Crystal  Symmetry  Theory  Result  expt.
MgCo2O4  Fd-3m  r2SCAN+U  computed smallest direct gap 2.83 eV  -
SrPd3O6  Cmmm  r2SCANh  computed smallest direct gap 0.83 eV; density 7.00 g cm⁻³; ΔE vs. competing phases 9 meV/atom  -
Ag2SnTe2Se  #9  hybrid DFT (HSE06)  computed smallest direct gap 0.31 eV  -
BiScO4  #13  hybrid DFT (HSE06)  computed smallest direct gap 2.65 eV  -
BeTe  F-43m  hybrid DFT (HSE06)  computed smallest direct gap 4.47 eV; density 5.07 g cm⁻³; ΔE vs. competing phases -500 meV/atom  smallest direct gap 4.1 eV (298 K), density 5.09 g/cm³
ZnMnAl4S8  #81  hybrid DFT (HSE06)  computed smallest direct gap 3.97 eV  -
ordered Mg0.8Zn0.2Se  #160  hybrid DFT (HSE06)  computed smallest direct gap 3.02 eV  -
Hf2TiO6  #60  r2SCANh  computed smallest direct gap 4.82 eV; computed band gap with SOC 4.80 eV; density 8.13 g cm⁻³; ΔE vs. competing phases 22 meV/atom  -